First-principles data

HSE06 run on PtZnMgO4 (Imma), temperature: 300 finished: lattice thermal conductivity along the c axis at room temperature (BTE, HSE06) = 26.73 W/(m·K)
PBEsol run on TaZrN (P4/nmm) finished: calculated density = 11.18 g/cm3, energy above the lowest-energy combination of other phases = 32 meV per atom, total density of states (TDOS) at E_F = 0.50 per eV per atom
r2SCAN+rVV10 run on chalcopyrite GaCuSe2 finished: B_0 = 73 GPa; vs measured: bulk modulus 71 GPa (chalcopyrite)
r2SCAN+rVV10 run on Al2CS (Pna21) finished: B_0 = 121 GPa
r2SCAN+rVV10 run on (10-13) Al3AuNb2 surface (P6_3/mmc) finished: γ_surf = 2.38 J/m^2
r2SCAN+U run on Fe3Sr3SbSi2O14 (P321) finished: formation energy = -2.60 eV/atom
r2SCAN run on MgAs4 (P4_12_12) finished: formation energy = -0.31 eV/atom; vs measured: formation enthalpy -126 kJ/mol (298 K)
r2SCAN run on Ru3Re (P6_3/mmc) finished: rigidity modulus = 218 GPa, Young's modulus = 544 GPa
r2SCAN run on Y12Ni6In (Im-3) finished: mean atomic volume = 24.3 A^3/atom
the Bethe-Salpeter equation for an X-ray absorption spectrum (on r2SCAN's bands) run on Mg2NF (I41/amd) finished: BSE absorption cross-section at the first F K-edge peak = 1.50 Mb
r2SCAN run on Zr2Sb (I4/mmm), (110) surface finished: work function = 3.68 eV
r2SCAN run on (112) Cu2NdGe2 surface (I4/mmm) finished: work function = 4.21 eV